Simulation summary

carbon on the nitrogen site near the Al2O3/GaN(0001) interface, 6.1 Å into the GaN from interface 2, the N face, (000-1), of GaN against Al2O3 / TASK (remark: one site in one model; shallow levels aren't counted) / stable charge with the Fermi level at the VBM of GaN 0.00 e / stable charge with the Fermi level at the CBM of GaN -1 e